PdTi4S8 [R-3m, #166] | r²SCAN | permittivity at 633 nm (ε1) 5.9 | permittivity at 633 nm (ε2) 9.1
InSiPo [R-3m, #166] | r²SCAN+rVV10 | electron mass (in the ab plane) 0.093 m_e | electron mass (along c) 1.2 m_e